Task: estimate the r2SCAN+rVV10 result for Sn3Se4Te2 (P-3m1, trigonal) (remark: without LO-TO splitting).
Answer: highest Γ-point phonon frequency 243 cm⁻¹

Task: estimate the r2SCAN meta-GGA result for GaB3P2Sb2 (Cmm2, orthorhombic).
Answer: Debye temperature from elastic constants 519.7 K

Task: estimate the r2SCAN+SOC result for IrAgCu2Al4 (Cmm2, orthorhombic).
Answer: average DOS within approximately ±0.2 eV of the Fermi level 0.271 states/eV per atom

Q: What does LAK give for Nb3CN2 (I4/mmm, tetragonal) (remark: doubtful: it includes the strain energy of another functional's geometry)?
A: The E_form is -0.93 eV atom⁻¹.

Task: estimate the mBEEF result for Ni4TiGe3 (Im-3m, cubic).
Answer: E_form -0.32 eV atom⁻¹

Q: What does GGA-PBEsol give for In2AlP2As (I-4m2, tetragonal) (under an applied pressure of 3 GPa) (remark: without LO-TO splitting)?
A: The highest Γ-point phonon frequency is 422 cm⁻¹.

Task: estimate the GGA-PBEsol result for BeZn3Te4 (I-42m) (remark: without LO-TO splitting).
Answer: highest Γ-point phonon frequency 444 cm⁻¹

Task: estimate the PBEsol+SOC result for NiCu2Sn (P4/mmm, tetragonal).
Answer: average DOS within approximately ±0.2 eV of the Fermi level 0.443 states/eV per atom

Q: What does r2SCAN meta-GGA give for SnSiGe2 (P-4m2, tetragonal)?
A: The lattice constant a is 4.111 angstrom, the length of lattice vector c is 5.856 angstrom, the mass density is 4.900 g cm⁻³, the mean nearest-neighbour (NN) spacing is 2.485 angstrom, the distance from germanium to the closest atom in its first coordination shell is 2.444 angstrom and the maximum first-shell Ge–neighbour separation r_max is 2.609 angstrom.

Q: What does HSE06 hybrid DFT give for akimotoite (MgSiO3) (R-3, rhombohedral) (+1.5% uniaxial deformation along [0001])?
A: The theoretical VBM–CBM gap is 8.05 eV.
Experimentally, unstrained MgSiO3 (enstatite, Pbca) has a band gap of 8.8 eV (300 K, normal-incidence specular reflectance).

Task: estimate the r2SCAN meta-GGA result for AuAgBr6 (P312, trigonal).
Answer: mass density 5.835 g cm⁻³, mean nearest-neighbour (NN) spacing 2.577 angstrom, lattice constant a 6.445 angstrom, length of lattice vector c 6.204 angstrom and average distance from the Br site to its first coordination shell 2.551 angstrom

Task: estimate the HSE06 hybrid DFT result for NaIrTe2 (P-3m1, trigonal).
Answer: theoretical lowest direct band-gap energy E_dir 1.495 eV, directionally averaged hole effective mass (harmonic mean) 0.548 m_e, G_VRH 29.56 GPa, E_VRH 74.55 GPa, stiffness matrix element C11 133.7 GPa and stiffness matrix element C12 41.49 GPa

Task: estimate the HSE06 hybrid DFT result for Ba3Ti2Te6 (I4/mmm, tetragonal).
Answer: net spin moment 0.18 Bohr magnetons per atom

Q: What does DFT-LDA give for TiCrNiAl (F-43m, cubic)?
A: The mean atomic volume is 12.4 A^3/atom.

Q: What does PET-OMat-S (machine-learned potential) give for Ga7PAs6 (R3m, rhombohedral)?
A: The mean κ_lat (T = 300 K) is 23.34 W/(m K), the phonon thermal conductivity κ_ph in the plane normal to c at 300 K is 25.25 W/(m K), the lattice thermal conductivity in the c direction at 300 K is 19.51 W/(m K) and the orientation-averaged phonon thermal conductivity at 300 K for isotopically pure material is 23.71 W/(m K).

Q: What does HSE06 hybrid DFT give for C54 TiSi2 (-1.6% isotropic strain within the (100) plane)?
A: The average DOS within approximately ±0.2 eV of the Fermi level is 0.268 states/eV per atom.

Q: What does r2SCAN meta-GGA give for YAlH6 (R-3m, rhombohedral)?
A: The mass density is 2.939 g cm⁻³, the mean nearest-neighbour (NN) spacing is 1.782 angstrom, the lattice constant a is 4.305 angstrom, the length of lattice vector c is 12.88 angstrom and the mean bond length between the Al site and its 6 nearest neighbours is 1.692 angstrom.

Task: estimate the r2SCAN meta-GGA result for Li2BaTiO4 (I-42m, tetragonal).
Answer: lowest optical-branch frequency at the BZ center (negative for an imaginary mode) 140.5 cm⁻¹, average ε_∞ 3.489, n_∞ (orientational average) 1.868 and birefringence Δn (n_e − n_o) 0.033

Q: What does HSE12 give for VPtAl (F-43m, cubic)?
A: The theoretical lowest direct band-gap energy E_dir is 1.296 eV.

Task: estimate the GGA-PBEsol result for Ir5Ni (P4/mmm, tetragonal).
Answer: average DOS within approximately ±0.4 eV of the Fermi level 1.090 states/eV per atom and Γ-point frequency of the computational cell's topmost phonon branch 253.8 cm⁻¹

Task: estimate the B3PW91 result for SiSn (P-6m2) (+1.6% biaxial strain in the (0001) plane).
Answer: theoretical lowest direct band-gap energy E_dir 0.833 eV, energy difference ΔE with respect to the unstrained lattice 6.267 meV/atom and mean biaxial stress (tension positive) 2.375 GPa

Task: estimate the GGA-PBEsol result for MgNbPd6 (P4/mmm).
Answer: average DOS within approximately ±0.2 eV of the Fermi level 0.446 states/eV per atom, G_VRH 81.48 GPa, E_VRH 212.5 GPa, stiffness matrix element C11 255.3 GPa, stiffness matrix element C12 148.6 GPa and stiffness matrix element C13 144.6 GPa

Q: What does WC give for MoRh2 (Immm, orthorhombic)?
A: The E_form is -0.18 eV atom⁻¹.

Task: estimate the GGA-PBEsol result for RbRhO2 (R-3m, rhombohedral) (remark: doubtful: two programs disagree under PBEsol).
Answer: electron effective mass m* 1.64 m_e

Q: What does GGA-PBEsol give for CdZn4Se3Te2 (Imm2, orthorhombic)?
A: The mean atomic volume is 25.6 A^3/atom.

Task: estimate the PET-MAD-S 1.6 (machine-learned potential) result for Ra2SrS3 (Immm, orthorhombic).
Answer: E_form -2.32 eV atom⁻¹

Task: estimate the SOGGA result for Na2Hf2O5 (C2/m, monoclinic).
Answer: theoretical lowest direct band-gap energy E_dir 3.481 eV

Task: estimate the HSE06 hybrid DFT result for Mg4ZnO5 (R3m, rhombohedral).
Answer: E_form -2.44 eV atom⁻¹

Task: estimate the PET-OMat-S (machine-learned potential) result for Cd3HgS3Te (Pc, monoclinic).
Answer: mean atomic volume 28.6 A^3/atom

Task: estimate the SG4 result for SrAg2Ge2 (I4/mmm) (on the lattice of SrNi2Ge2).
Answer: average DOS within approximately ±0.2 eV of the Fermi level 0.253 states/eV per atom

Q: What does HSE06+D3(BJ) give for MgVI4 (R-3m, rhombohedral) (ε = +3.6% along [11-20], all other strain components zero)?
A: The lowest optical-branch frequency at the BZ center (negative for an imaginary mode) is 20.18 cm⁻¹.

Task: estimate the GGA-PBEsol result for TaRhCo (P6_3/mmc, hexagonal) (+3% isotropic strain within the (0001) plane).
Answer: mean atomic volume 14.1 A^3/atom